compound & symmetry & system & theory & result \\
\hline
Pt$_{3}$Se$_{4}$S$_{2}$ & - & free-standing 2D crystal & DFT (LDA) & calculated band gap 1.40 eV \\
YTi$_{2}$NbO$_{8}$ & I$\bar{4}$ & - & DFT-PBEsol & hole mass (harmonic mean over directions) 1.820 m_e \\